## isolated neutral Lu–W atom pair, lowest electronic state found, head-on collision, by centre-of-mass energy
scalar-relativistic LDA results
remark: not checked against measurements; lacks spin-orbit coupling, which matters here
minimum internuclear distance at a collision energy of 1 eV: 1.795 Å
minimum internuclear distance at a collision energy of 3 eV: 1.727 Å
minimum internuclear distance at a collision energy of 10 eV: 1.590 Å
minimum internuclear distance at a collision energy of 30 eV: 1.410 Å
minimum internuclear distance at a collision energy of 100 eV: 1.180 Å

## α-cristobalite SiO2(101) with single silanols (one OH per surface Si) at 4.9 per nm², reaction O-SiMe3* + Sn(NMe2)4 → O-Sn(NMe2)3* + SiMe3(NMe2) (inhibitor's displacement; following O-H* + SiMe3(NMe2) → O-SiMe3* + HNMe2; the grafted Si is bonded to one O of the surface), 1.63 nm² cell
r2SCAN+rVV10 results
remark: not checked against measurements; includes a rearrangement after desorption
desorption energy of the gaseous product: -0.14 eV

## wurtzite GaN with Ca on 4.17% of the cation sites and Hf on 4.17% of the cation sites, stress-free, one quasi-random Ga44Ca2Hf2N48 cell
r2SCAN+rVV10 results
N effective coordination number: 3.9
mean bond distance of N to its bonded neighbours: 1.956 Å

## unpassivated, adsorbate-free Si(001) surface, 2×1, reaction GeH3CH3(g) → GeH2CH3* + H* (dissociative adsorption) at the two atoms of one dimer (bare Si and bare Si), 2.36 nm² cell
RPBE//r2SCAN+rVV10 results
remark: r2SCAN+rVV10 missed its lab check on barriers
activation energy from the adsorbed state: 0.35 eV
transition-state energy relative to the separated reactants: 0.23 eV
energy barrier of the reverse step: 2.00 eV

## amorphous InGaZnO4 (cooled at 270 K/ps), O atom (bonded to 4 Zn at 1.95 to 2.02 Å), defect-free, quenched sample 3
HSE06 on r2SCAN geometries results
remark: such values missed their lab check; a learned potential made the glass
electric quadrupole coupling constant C_Q of the O-17 nucleus: 2.33 MHz

## gas-phase abstraction pathway from RhCl3 + CH3 to RhCl2 + CH3Cl
CCSD(T)//ωB97X-D3(BJ) results
remark: the same calculation in ωB97M-V missed its lab check on activation energies; a ground state's spin is unsure; its basis overbinds saddles with such heavy atoms, so the barrier is probably too low
transition-state enthalpy at 298 K (relative to the separated reactants, doublet path, step 1 of 2): -78.8 kJ/mol

## gaseous SiH2(NSi2H6)⁺, singlet, cation of: (disilylamido)dihydridosilicon
ωB97X-D3(BJ) results
zero-point energy: 2.045 eV

## one P atom on defective freestanding ML h-BN (single V_N), the relaxed defect's two sides differ, and one is called the upper, at the transition state for passing through
r2SCAN+rVV10 results
height above the sheet's mid-plane: -0.03 Å
atoms-in-molecules (Bader) charge of the phosphorus atom: -1.70 e
magnetic moment in the PAW sphere of P: 0.00 μB
shortest guest–sheet P–B distance: 1.73 Å
maximum atomic displacement in the sheet: 1.00 Å
deformation energy E_def of the sheet: 3.35 eV